First-principles data

Ba$_{2}$CoSbO$_{6}$ (space group I4/mmm) | r2SCAN+U | electron mass (in the ab plane) 13 m_e | electron mass (along c) 5.2 m_e
MnO(OH) (space group Pnma) | r2SCAN+U | electron mass (along b) 0.97 m_e | electron mass (along c) 6.5 m_e | electron mass (along a) 11 m_e
FeS$_{6}$F$_{2}$ (space group P$\bar{1}$) | r2SCAN+rVV10 | electron mass (at 10° from c) 0.53 m_e | electron mass (at 13° from the normal to the ac plane) 1.8 m_e | electron mass (at 17° from the normal to the bc plane) 4.2 m_e
Li$_{3}$Er$_{2}$YSe$_{6}$ (space group C2/m) | r2SCAN | electron mass (along a) 0.41 m_e | electron mass (along b) 0.41 m_e | electron mass (normal to the ab plane) 0.55 m_e
LaCrSe$_{3}$ (space group Pnma) | r2SCAN | electron mass (along b) 0.45 m_e | electron mass (along a) 0.75 m_e | electron mass (along c) 0.98 m_e
PbSiF$_{6}$ (space group R$\bar{3}$m) | r2SCAN | electron mass (in the ab plane) 0.80 m_e | electron mass (along c) 0.95 m_e
Hg2TeO4 (space group C2/c) | r2SCAN+rVV10 | electron mass (at 7° from a) 0.29 m_e | electron mass (along b) 0.71 m_e | electron mass (at 7° from the normal to the ab plane) 0.86 m_e
MoTiGd2O8 (space group I-4, #82) | r2SCAN | electron mass (in the ab plane) 2.5 m_e
CsNaAg2Se2 (space group P-3m1) | r2SCAN+rVV10 | electron mass (in the ab plane) 0.091 m_e | electron mass (along c) 0.29 m_e
Yb$_{2}$NpO$_{6}$ (space group P4$_{2}$/mnm) | r2SCAN | electron mass (along c) 49 m_e
ordered TiBr$_{1.5}$Cl$_{1.5}$ (space group Pm) | r2SCAN+U+rVV10 | electron mass (along b) 4.5 m_e | electron mass (at 2° from a) 18 m_e | electron mass (at 2° from the normal to the ab plane) 40 m_e
TlGeF$_{3}$ (space group P2$_{1}$/m) | r2SCAN+rVV10 | electron mass (along b) 0.51 m_e | electron mass (at 14° from the normal to the ab plane) 1.2 m_e | electron mass (at 14° from a) 2.9 m_e
FrLiZnSe$_{2}$ (space group I$\bar{4}$m2) | r2SCAN+rVV10 | electron mass (in the ab plane) 0.19 m_e | electron mass (along c) 0.23 m_e
CdZr2TeO8 (space group Cmmm) | r2SCAN | electron mass (along a) 0.42 m_e | electron mass (along b) 0.60 m_e | electron mass (along c) 5.0 m_e
LiMgInCl$_{6}$ (space group P$\bar{3}$1c) | r2SCAN | electron mass (in the ab plane) 0.92 m_e | electron mass (along c) 1.1 m_e
C20H36N4O10 (space group P-1) | r2SCAN+rVV10 | electron mass (along b) 3.4 m_e | electron mass (at 8° from the normal to the bc plane) 13 m_e
CsTlUCl$_{6}$ (space group P$\bar{3}$1c) | r2SCAN+U | electron mass (in the ab plane) 37 m_e | electron mass (along c) 17 m_e
Cs4U2V2O13 (space group Pmmn) | r2SCAN | electron mass (along a) 28 m_e
Mn(OH)Br (space group C2/m) | r2SCAN+U+rVV10 | electron mass (at 10° from the normal to the ab plane) 0.34 m_e | electron mass (across that direction) 0.33 m_e
SrNiF$_{6}$ (space group R$\bar{3}$) | r2SCAN+U | electron mass (in the ab plane) 5.7 m_e | electron mass (along c) 11 m_e
RbTlAu2S2 (space group Amm2) | r2SCAN+rVV10 | electron mass (along c) 0.27 m_e | electron mass (along a) 0.72 m_e | electron mass (along b) 1.5 m_e
LaPu2N4 (space group Cmc21) | r2SCAN | electron mass (along c) 0.61 m_e | electron mass (along a) 1.9 m_e | electron mass (along b) 3.5 m_e
BaZnSnS$_{4}$ (space group Fdd2) | r2SCAN+rVV10 | electron mass (along c) 0.48 m_e | electron mass (along b) 0.81 m_e | electron mass (along a) 0.85 m_e
C12H15N3O7S (space group P21) | r2SCAN+rVV10 | electron mass (at 2° from a) 2.8 m_e | electron mass (at 2° from the normal to the ab plane) 31 m_e